[r²SCAN on r²SCAN+rVV10 geometries] GaN(10-10), with one NH2 on each top Ga and one H on each top N, surface Ga atom (bonded to 3 N, and to O of the adsorbate; 1.8 Å below the adsorbate-free surface's top heavy atom) beside reacted atomic O (turned into H2NO (with NH2 from the slab, on Ga)), coverage 1.01 per nm² (remark: other products may be lower): Q_Bader of Ga (ground state) = 1.69 e, Bader charge of Ga with the core hole (hole charge included) = 2.02 e